DFT results

HSE06 ΔSCF on r2SCAN+rVV10 geometries predicts that an O atom (in CO2; bonded to C; accepting 2 H bonds from N) of reacted CO2 (turned into CH2NO2 (with NH2 from the slab, on Si)) on a-Si₃N₄ with 4.3 NH₂ sites and 4.3 NH sites per nm² of surface (areal coverage of 0.86 per square nanometer) (remark: not checked against measurements; one small patch, and a learned potential made the glass; the surface is metastable, as it has a lower form; other products may be lower) has an O 1s binding energy shift relative to O bonded to C in gas-phase CO₂ of -5.21 eV.
rev-vdW-DF2 gives the reaction SiI2* → SiI* + I* on Si-terminated TiSi(210) (axes b < c < a) (remark: not checked against measurements; a bond is so stretched that an adsorbate may be little more than its pieces) a reaction energy E_rxn, non-interacting separate adsorbates of 0.13 eV.
r2SCAN ΔSCF on r2SCAN+rVV10 geometries predicts that a surface Hf atom (bonded to 6 O, and to O of the adsorbate; 1.8 Å below the adsorbate-free surface's top heavy atom; one of 2 alike) beside reacted CO2 (turned into CHO3 (with OH from the slab, on Hf)) on hydroxylated m-HfO₂(1̄11) slab with 2.3 singly coordinated and 2.3 bridge-bonded OH groups per nm² of surface (areal coverage of 0.76 per square nanometer) (remark: its lab check passed, but had no case like this; its calibration, in a metal, may not carry over; other products may be lower; less sure for a transition metal in a compound) has a Hf 4f7/2 binding energy (referenced to the vacuum level of the adsorbate-free surface, calibrated to one measured line) of 21.44 eV.
transition-state theory on ωB97M(2)//PBE0-D3(BJ) with Lindemann falloff predicts that the gas-phase reaction HCOOH → H2O + CO (remark: the same calculation in ωB97M-V missed its lab check on main-group rates) has a log10(k/s⁻¹) at 300 °C and 100 Pa N₂ of -13.0.